DFT results

Q: What does r2SCAN+rVV10 give for CsNb6P3S6 (space group P-62m)?
A: The volume is 22.0 Å³ per atom.